one Br atom on free-standing monolayer 1H-WS$_2$ with two S vacancies, one in each face and as close as they can be | HSE06-D3(BJ) on r2SCAN+rVV10 geometries (remark: r2SCAN+rVV10 missed the one such barrier measured; bonds of the sheet break open; new bonds form within the sheet; an electronic state is unsure; partly strain, at r2SCAN+rVV10's lattice constant) | transition-state energy E$_{TS}$ for penetration (isolated-atom reference): 1.28 eV | energy of the penetration transition state referenced to ½ Br$_2$: 2.44 eV | transition-state energy for passing through, relative to an adatom on the pristine sheet: 1.99 eV
single O atom interacting with a perfect free-standing monolayer of 1H-WSe$_2$ | RPBE-D3(0) on r2SCAN+rVV10 geometries (remark: r2SCAN+rVV10 missed the one such barrier measured; the highest hop lies on one face, not in the crossing; partly strain, at r2SCAN+rVV10's lattice constant) | transition-state energy E$_{TS}$ for penetration (isolated-atom reference): -0.92 eV | energy of the penetration transition state referenced to ½ O$_2$: 1.96 eV
one H atom on free-standing monolayer h-BN with a vacancy cluster of one B and its three nearest neighbours | rev-vdW-DF2 on r2SCAN+rVV10 geometries (remark: r2SCAN+rVV10 missed the one such barrier measured; bonds of the sheet break open; partly strain, at r2SCAN+rVV10's lattice constant) | transition-state energy E$_{TS}$ for penetration (isolated-atom reference): -1.48 eV | energy of the penetration transition state referenced to ½ H$_2$: 0.94 eV | transition-state energy for passing through, relative to an adatom on the pristine sheet: -1.41 eV
one Ta adatom on freestanding perfect 1H-WSe$_2$ monolayer with the in-plane lattice expanded by 2% biaxially | rev-vdW-DF2 on r2SCAN+rVV10 geometries (remark: the same calculation in r2SCAN+rVV10 missed its lab check; the top is a crossing of two electronic states) | relative energy of the permeation transition state (reference: isolated atom): -1.70 eV